Relaxed structures from a DFT study of CF2 adsorbed on bare anatase TiO2(001)

They can include metastable forms and reference structures, such as a clean host or a free molecule. Learned potentials proposed many of the starting structures, and made any amorphous part.

A slab (CF2O72Ti36), relaxed in r2SCAN+rVV10 with the first 54 atoms held:
111
Lattice="11.3252 0 0 0 11.3252 0 0 0 25" pbc="T T F"
O 3.769 2.027 5
O 7.544 2.027 5
O 11.319 2.027 5
O 3.769 5.802 5
O 7.544 5.802 5
O 11.319 5.802 5
O 3.769 9.577 5
O 7.544 9.577 5
O 11.319 9.577 5
Ti 3.769 3.681 5.552
Ti 7.544 3.681 5.552
Ti 11.319 3.681 5.552
Ti 3.769 7.456 5.552
Ti 7.544 7.456 5.552
Ti 11.319 7.456 5.552
Ti 3.769 11.231 5.552
Ti 7.544 11.231 5.552
Ti 11.319 11.231 5.552
O 1.882 0.134 5.915
O 5.657 0.134 5.915
O 9.432 0.134 5.915
O 1.882 3.909 5.915
O 5.657 3.909 5.915
O 9.432 3.909 5.915
O 1.882 7.684 5.915
O 5.657 7.684 5.915
O 9.432 7.684 5.915
O 3.769 3.637 7.476
O 7.544 3.637 7.476
O 11.319 3.637 7.476
O 3.769 7.412 7.476
O 7.544 7.412 7.476
O 11.319 7.412 7.476
O 3.769 11.187 7.476
O 7.544 11.187 7.476
O 11.319 11.187 7.476
Ti 1.881 3.761 7.87
Ti 5.657 3.761 7.87
Ti 9.432 3.761 7.87
Ti 1.881 7.536 7.87
Ti 5.657 7.536 7.87
Ti 9.432 7.536 7.87
Ti 1.881 11.311 7.87
Ti 5.657 11.311 7.87
Ti 9.432 11.311 7.87
O 1.881 1.839 8.29
O 5.657 1.839 8.29
O 9.432 1.839 8.29
O 1.881 5.614 8.29
O 5.657 5.614 8.29
O 9.432 5.614 8.29
O 1.881 9.389 8.29
O 5.657 9.389 8.29
O 9.432 9.389 8.29
O 1.895 7.501 9.85
O 9.418 7.501 9.85
O 1.89 3.732 9.857
O 5.656 3.721 9.86
O 9.422 3.732 9.857
O 5.657 7.503 9.858
O 1.831 11.281 9.87
O 5.657 11.281 9.859
O 9.482 11.281 9.87
Ti 1.861 1.854 10.277
Ti 5.656 1.875 10.292
Ti 9.452 1.854 10.277
Ti 1.899 5.633 10.262
Ti 9.414 5.634 10.262
Ti 5.656 5.651 10.273
Ti 1.867 9.403 10.277
Ti 5.657 9.428 10.279
Ti 9.446 9.404 10.278
O 3.758 1.753 10.685
O 7.554 1.753 10.686
O 11.319 1.921 10.671
O 3.774 5.528 10.662
O 7.539 5.528 10.662
O 11.319 5.606 10.664
O 3.765 9.317 10.666
O 7.548 9.317 10.666
O 11.319 9.285 10.688
O 1.884 5.775 12.214
O 5.656 5.767 12.229
O 9.429 5.775 12.214
O 1.868 9.451 12.225
O 5.657 9.529 12.232
O 9.445 9.451 12.226
O 1.849 1.986 12.253
O 5.656 1.983 12.251
O 9.463 1.987 12.253
Ti 3.757 1.756 12.602
Ti 7.556 1.756 12.603
Ti 11.319 2.323 12.616
Ti 3.774 5.551 12.594
Ti 7.539 5.551 12.594
Ti 11.319 5.752 12.568
Ti 3.766 9.305 12.591
Ti 7.547 9.305 12.591
Ti 11.319 9.226 12.658
O 3.753 0.086 13.099
O 7.56 0.086 13.099
O 3.759 3.895 13.129
O 7.553 3.895 13.129
O 3.78 7.647 13.138
O 7.533 7.647 13.138
O 11.319 7.515 13.246
O 11.319 4.032 13.257
O 11.319 10.723 13.746
C 11.318 0.694 14.085
F 1.088 0.942 14.906
F 10.22 0.94 14.903

A slab (CF2O72Ti36), relaxed in r2SCAN+rVV10 with the first 54 atoms held:
111
Lattice="11.3252 0 0 0 11.3252 0 0 0 25" pbc="T T F"
O 3.769 2.027 5
O 7.544 2.027 5
O 11.319 2.027 5
O 3.769 5.802 5
O 7.544 5.802 5
O 11.319 5.802 5
O 3.769 9.577 5
O 7.544 9.577 5
O 11.319 9.577 5
Ti 3.769 3.681 5.552
Ti 7.544 3.681 5.552
Ti 11.319 3.681 5.552
Ti 3.769 7.456 5.552
Ti 7.544 7.456 5.552
Ti 11.319 7.456 5.552
Ti 3.769 11.231 5.552
Ti 7.544 11.231 5.552
Ti 11.319 11.231 5.552
O 1.882 0.134 5.915
O 5.657 0.134 5.915
O 9.432 0.134 5.915
O 1.882 3.909 5.915
O 5.657 3.909 5.915
O 9.432 3.909 5.915
O 1.882 7.684 5.915
O 5.657 7.684 5.915
O 9.432 7.684 5.915
O 3.769 3.637 7.476
O 7.544 3.637 7.476
O 11.319 3.637 7.476
O 3.769 7.412 7.476
O 7.544 7.412 7.476
O 11.319 7.412 7.476
O 3.769 11.187 7.476
O 7.544 11.187 7.476
O 11.319 11.187 7.476
Ti 1.881 3.761 7.87
Ti 5.657 3.761 7.87
Ti 9.432 3.761 7.87
Ti 1.881 7.536 7.87
Ti 5.657 7.536 7.87
Ti 9.432 7.536 7.87
Ti 1.881 11.311 7.87
Ti 5.657 11.311 7.87
Ti 9.432 11.311 7.87
O 1.881 1.839 8.29
O 5.657 1.839 8.29
O 9.432 1.839 8.29
O 1.881 5.614 8.29
O 5.657 5.614 8.29
O 9.432 5.614 8.29
O 1.881 9.389 8.29
O 5.657 9.389 8.29
O 9.432 9.389 8.29
O 1.916 11.28 9.841
O 9.391 11.279 9.848
O 1.818 3.728 9.862
O 5.655 3.736 9.872
O 9.52 3.74 9.874
O 1.908 7.515 9.857
O 5.67 7.491 9.871
O 9.394 7.504 9.861
O 5.672 11.28 9.855
Ti 1.929 9.41 10.243
Ti 9.392 9.406 10.243
Ti 1.867 1.855 10.269
Ti 5.661 1.879 10.279
Ti 9.452 1.855 10.273
Ti 1.918 5.632 10.263
Ti 9.483 5.628 10.297
Ti 5.614 5.652 10.349
Ti 5.657 9.422 10.269
O 11.317 9.429 10.605
O 11.321 1.705 10.67
O 3.764 1.763 10.664
O 7.559 1.791 10.668
O 3.761 5.575 10.715
O 11.308 5.819 10.705
O 3.785 9.324 10.652
O 7.537 9.307 10.66
O 7.582 5.534 10.754
O 1.823 5.525 12.15
O 1.856 1.866 12.227
O 5.66 1.915 12.228
O 9.465 1.895 12.228
O 1.877 9.547 12.19
O 5.667 9.527 12.229
O 9.433 9.518 12.2
O 5.633 5.683 12.316
O 9.545 5.607 12.385
Ti 11.322 9.525 12.473
Ti 11.321 1.583 12.649
Ti 3.767 1.713 12.586
Ti 7.554 1.738 12.593
Ti 7.536 5.479 12.628
Ti 3.777 9.348 12.601
Ti 7.539 9.302 12.591
Ti 0.031 6.046 12.673
Ti 3.671 5.425 12.785
O 7.56 0.073 13.136
O 3.766 3.711 13.123
O 7.549 3.798 13.133
O 7.575 7.637 13.115
O 0.008 7.749 13.076
O 3.733 7.714 13.141
O 3.77 0.058 13.173
O 11.309 11.223 13.239
F 0.004 2.869 13.896
O 0.997 5.632 14.479
C 2.229 5.577 14.551
F 2.675 5.511 15.814
